CoPt2RuSi4 (Pm)
functional: LDA (VWN)
net moment: 0.00 μB/atom

fcc In
functional: DFT-LDA
density of states within about 0.2 eV of the Fermi level: 0.411 states/eV per atom
mean Fermi velocity: 15.34 10⁵ m/s
elastic constant C11: 46.96 GPa
elastic constant C12: 49.44 GPa
elastic constant C44: 9.90 GPa

orthorhombic TiRuSi₂ (Pmn2₁)
functional: DFT (PBEsol)
energy of formation: -0.67 eV/atom

rhombohedral CsBiF₄ (R3̄m), 3 GPa
functional: DFT (PBEsol)
remark: doubtful
mean electron mass: 1.21 m_e

monoclinic Al₃GaO₆ (Cm), -3% (010) biaxial strain
functional: DFT (PBEsol)
lowest optical phonon at the zone centre (negative if imaginary): 155.5 cm⁻¹

hexagonal Ga₂NP (P6̄m2)
functional: rev-vdW-DF2
energy of formation: 0.40 eV/atom

TiCo (Pm-3m), at 12 GPa
functional: DFT (PBEsol)
lattice constant a: 2.879 Å
density: 7.429 g/cm³
mean distance to the nearest neighbour: 2.494 Å
shortest distance from Ti to its first shell of neighbours: 2.494 Å
longest distance from Ti to its first shell of neighbours: 2.494 Å
change in volume: -5.629 %
lab value: TiCo (cP2, Pm-3m) at ambient pressure: a = 3 Å

tetragonal InAgO (P4̄2m)
functional: DFT (PBE)
lattice constant a: 5.236 Å
lattice constant c: 9.220 Å
density: 6.271 g/cm³
mean distance to the nearest neighbour: 2.168 Å

LuScAl2O6 (P4/mmm)
functional: DFT (PBE)
hole mass (harmonic mean over directions): 0.697 m_e

monoclinic Hf₂TiSnS₈ (Cm), +1.5% (100) biaxial strain
functional: PBE+D3(BJ)
computed band gap: 0.27 eV

half-Heusler TiPtGe (F-43m)
functional: DFT (PBE)
static permittivity: 24.9

monoclinic HfSnSi₂O₈ (Pm), +1% (001) biaxial strain
functional: DFT (PBEsol)
mean electron mass: 0.44 m_e

spinel CdAl₂O₄
functional: PBE+D3(BJ)
computed smallest direct gap: 2.685 eV

Cd2SnZnO4 (Amm2)
functional: DFT (PBEsol)
remark: doubtful: the gap is so narrow that the bands may be inverted
mean electron mass: 0.60 m_e

monoclinic Li₄Co₃OF₈ (Cm), (100) biaxial strain, ε∥ = +2%, ε⊥ = 0
functional: DFT (PBEsol)
net moment: 0.56 μB/atom

rhombohedral NaBiS₂ (R3̄m), (0001) biaxial strain, ε∥ = +1.6%, ε⊥ = 0
functional: r²SCAN+D3(BJ)
energy relative to the unstrained cell: 4.287 meV/atom
mean in-plane stress, positive in tension: 1.936 GPa